DFT results

Formula	Case	Method	Remark	Classical e⁻ capture barrier (CCD curve crossing, q_initial = +1) [eV]	Marcus-theory energy barrier to electron capture, initial charge +1 [eV]
monoclinic HfO2	Hf-site Bi, spin magnetic moments of 0 and 1 μB in charge states +1 and 0, respectively	DFT (r2SCAN)	one charge is never the lowest (negative U); such barriers missed their lab check, and real ones can be far lower	1.13	1.31